Simulation summary

1. Rb3Au3Sb2 (space group No. 166), recoil-free γ-ray resonance absorption by gold-197: r²SCAN+rVV10 quadrupolar splitting for Au -4.62 mm/s, principal EFG component Vzz at the Au site -43.3 ×10²¹ V/m², Au quadrupolar asymmetry parameter ηQ 0.20
2. NiRh14Ir (space group No. 38), recoil-free γ-ray resonance absorption by iridium-193: r²SCAN quadrupolar splitting for Ir -0.16 mm/s
3. Ni3RhIr2 (space group No. 70), recoil-free γ-ray resonance absorption by iridium-193: r²SCAN quadrupolar splitting for Ir 0.11 mm/s, principal EFG component Vzz at the Ir site 0.63 ×10²¹ V/m², Ir quadrupolar asymmetry parameter ηQ 0.97
4. Sr6IrZn (space group No. 12), recoil-free γ-ray resonance absorption by iridium-193: r²SCAN+rVV10 quadrupolar splitting for Ir 0.26 mm/s, principal EFG component Vzz at the Ir site 1.59 ×10²¹ V/m², Ir quadrupolar asymmetry parameter ηQ 0.64